1. RhCl(PF3)2* dissociation into RhCl(PF3)* and PF3* on O-precovered Rh(111) (10.2 O/nm²), lateral cell area: 1.57 nm²: rev-vdW-DF2 (remark: the barrier may be too high, as the path starts above the reactants' lowest state) length of the breaking Rh-F bond in the transition state 2.85 angstrom, absolute value of the transition-state imaginary frequency, frozen slab 39 cm-1, Bader charge on the adsorbate in the transition state (net) 0.37 e, ZPE correction to the forward barrier -0.02 eV
2. reaction RhF6* → RhF5* + F* on Si-terminated MnP-type RhSi(011) (axes b < a < c) precovered with 3.8 N(CH3)2 per nm², 1.58 nm² cell: rev-vdW-DF2 (remark: the layer rearranges into a higher form than its reference, and a lower one may exist) length of the breaking Rh-F bond in the transition state 3.21 angstrom, absolute value of the transition-state imaginary frequency, frozen slab 21 cm-1, Bader charge on the adsorbate in the transition state (net) -2.71 e, ZPE correction to the forward barrier -0.01 eV